Computed values

AgCd$_{2}$InSe$_{4}$ in Pmn2$_{1}$, No. 31 was studied in at 0 K, r2SCAN+rVV10, where its maximum clamped Pockels coefficient r^S equals 4.31 pm/V, its highest clamped EO figure of merit n³r equals 81.5 pm/V and its n³r^S/ε in the optimum orientation (ε ∥ applied field) equals 7.89 pm/V.